{"formula": "NZr2", "sg": "#136", "xc": "r2SCAN", "ρλ along the c-axis [10⁻¹⁶ Ω m²]": 8.626}
{"formula": "Cu6Ge2S", "sg": "#189", "case": "same cell size and shape as Pd6Ge2S", "xc": "MS-PBEl", "N(E) within ~0.2 eV of E_F [states/eV per atom]": 0.349}
{"formula": "sinoite (disilicon dinitride oxide)", "case": "+3% (001) biaxial strain", "xc": "HSE06", "computed lowest direct bandgap [eV]": 6.144}
{"formula": "sodium tetraiodoindate", "sg": "#82", "xc": "r2SCAN", "hole eff. mass (directional harmonic avg.) [m_0]": 1.308}
{"formula": "FeNbV2", "sg": "#225", "xc": "PBEsol", "lowest zone-center optical phonon frequency (negative if imaginary) [cm⁻¹]": 242.3}
{"formula": "SiSrZn", "sg": "#194", "xc": "rev-vdW-DF2", "volume per atom [Å³ per atom]": 24}
{"formula": "211 MAX phase vanadium aluminum carbide", "case": "-3% [11-20] uniaxial strain", "xc": "r2SCAN", "remark": "without LO-TO splitting", "highest optical phonon frequency at Γ [cm⁻¹]": 730}
{"formula": "Ba2In3Si", "sg": "Amm2", "xc": "PET-OMat-S (machine-learned potential)", "volume per atom [Å³ per atom]": 34}